Computed values

At the PBEsol ΔSCF on HSE06 geometries level, an O atom (bonded to 2 Si at 1.63 to 1.64 Å with an angle of 150°; 0.0 Å from the defect's centre; 4.2 Å into the amorphous SiO2 from the interface) at an O dangling bond (backed by one Si) (charge +1; 4.2 Å into the amorphous SiO2 from the interface) in a stack of SiO2/Si(111) stack (remark: atoms' shifts narrowly missed their lab check; one small model of the interface; atoms move off their sites; the defect has rebonded away from its first site; a final state kept from drawing electrons into an empty level) shows a contribution of final-state screening to the oxygen 1s XPS shift compared with the same atom without the defect of -0.65 eV.